Calculated properties

Q: What does LDA on r2SCAN+rVV10 geometries give for a slab model of the orthorhombic Pca21 ZrO2 (001) surface (free-standing, 12 cation layers) (Ps along c, 1×2 surface mesh, O²⁻ added to and removed from the positive and negative faces respectively, 1 each per 53 Å² cell) (remark: not checked against measurements; rough, as the bare film leaves this phase)?
A: The energy change relative to the bare film per pair of surface charges added (negative = favorable) is 2.760 eV.

Task: estimate the one-shot HSE06 on r2SCAN+rVV10 orbitals and geometries result for a free-standing (001) film of 6 cation layers cut from polar orthorhombic (Pca21) HfO2 (polar axis c, with 2 × (O added as a peroxide) on each face per 26 Å² cell, faces named by its polarization as cut) (remark: not checked against measurements; the film left that phase as it relaxed, and what it became depends on the search; rough, as the bare film leaves this phase).
Answer: peroxide formation energy per added O, referenced to the clean slab and O2 (negative = exothermic) 0.499 eV

Q: What does HSE06 on r2SCAN+rVV10 geometries give for a free-standing (001) film of 2 cation layers cut from polar orthorhombic (Pca21) Hf0.5Zr0.5O2 (polar axis c, Hf and Zr in alternate planes, with 1 × (F⁻ added on the positive face and O replaced by F on the negative face) per 26 Å² cell) (remark: not checked against measurements; it may have no barrier to the lower form; rough, as the bare film leaves this phase; only metastable)?
A: The ΔE_rxn per surface charge pair for bare slab + HF → modified slab + H2O is -1.168 eV.